Simulation summary

* Nb3TiCN2 (#44): HISS density of states within about 0.2 eV of the Fermi level 0.297 states/eV per atom
* IrPdIn (C2/m): SG4 density of states within about 0.2 eV of the Fermi level 0.773 states/eV per atom
* WSi (#198): LDA density of states within about 0.2 eV of the Fermi level 0.568 states/eV per atom
* MgAuAs (#186): AM05 density of states within about 0.2 eV of the Fermi level 0.198 states/eV per atom
* HfMnPt2 (#139): HSE12s density of states within about 0.2 eV of the Fermi level 0.287 states/eV per atom, spin polarisation near the Fermi level -0.78 %, largest spin moment on one atom 4.574 μB
* Cu2SnTe3 (#44), +0.8% biaxial strain parallel to (001): r²SCAN-L density of states within about 0.2 eV of the Fermi level 0.114 states/eV per atom
* PtCu5 (#123): HSE06 density of states within about 0.2 eV of the Fermi level 0.260 states/eV per atom
* Sn3SiGe4 (Pmm2): r2SCAN density of states within about 0.2 eV of the Fermi level 0.040 states/eV per atom
* V5Pd (#65): PBEsol density of states within about 0.2 eV of the Fermi level 0.903 states/eV per atom, shear modulus (Hill average) 79.37 GPa, Young's modulus (Hill average) 211.1 GPa, Poisson's ratio (Hill average) 0.330, longitudinal speed of sound in a polycrystal 6.412 km/s, transverse speed of sound in a polycrystal 3.232 km/s
* TaNb2Ga (#123): r²SCAN+rVV10 density of states within about 0.2 eV of the Fermi level 0.468 states/eV per atom, mean Fermi velocity 3.869 10⁵ m/s
* ScAgSn (#187), in the unit cell of ScAgGa: vdW-DF3-opt1 density of states within about 0.2 eV of the Fermi level 0.543 states/eV per atom, mean Fermi velocity 4.778 10⁵ m/s
* ordered WSi0.5Ge1.5 (#5), in the unit cell of Ti2SiGe3: r2SCAN density of states within about 0.2 eV of the Fermi level 0.348 states/eV per atom, Drude plasma energy (mean over directions) 2.939 eV, resistivity times mean free path, ρλ (mean over directions) 24.25 10⁻¹⁶ Ω m²
* ZrAu (P4/nmm): PBEsol density of states within about 0.2 eV of the Fermi level 0.531 states/eV per atom, mean Fermi velocity 5.069 10⁵ m/s, shear modulus (Hill average) 63.44 GPa, Young's modulus (Hill average) 166.0 GPa, elastic constant C11 194.4 GPa, elastic constant C12 121.0 GPa
* D03 Fe3Ga (#225): PBEsol density of states within about 0.2 eV of the Fermi level 0.842 states/eV per atom, mean Fermi velocity 2.559 10⁵ m/s, spin polarisation near the Fermi level -39.78 %, largest spin moment on one atom 2.381 μB; vs measured: ordered moment = 1.5 μB (for Fe, 298 K, site A)
* InGa2AsSb2 (P3m1): HSE06 density of states within about 0.2 eV of the Fermi level 0.040 states/eV per atom
* Hf3Si2 (#127), -0.5% biaxial strain parallel to (001): MS-PBEl density of states within about 0.2 eV of the Fermi level 0.690 states/eV per atom, energy relative to the unstrained cell 0.737 meV/atom, mean in-plane stress, positive in tension -1.363 GPa